DFT results

Ti3N (R-3c) by HSE → calculated band gap 0.00 eV
BaSiSe3 (C2/m) by GGA-PBEsol → shear modulus (Hill average) 11.21 GPa, Young's modulus (Hill average) 29.84 GPa, Poisson's ratio (Hill average) 0.331, longitudinal speed of sound in a polycrystal 3.031 km/s, transverse speed of sound in a polycrystal 1.524 km/s
cubic gallium(III) phosphide, vanadium-on-Ga substitution, 1 out of 27 by r2SCAN+rVV10 → net spin moment of the cell 2 μB, largest spin moment on one atom 1.738 μB
NiNbHfSi₂ (No. 12) by r²SCAN → shortest distance between two atoms 2.230 Å
IrNiKCl₆ (No. 149), neutral H interstitial, 27-site supercell by r²SCAN → net spin moment of the cell 5 μB, largest spin moment on one atom 1.582 μB
MoTa₇ (No. 47), neutral Mo-on-Ta antisite defect (site 4 of 5), 32-site supercell by r²SCAN → density of states within about 0.4 eV of the Fermi level 1.083 states/eV per atom
Ca₂Pb (dicalcium plumbide) (No. 62), (100)-oriented surface, 18.4 Å thin film by DFT-LDA (remark: doubtful: it includes the strain energy of another functional's geometry) → surface energy 0.75 J/m²
MgHfAs2, (11-20) film, about 8 Å thick (on the ordered crystal's own axes), with P for the outermost As by HSE → electron affinity 3.93 eV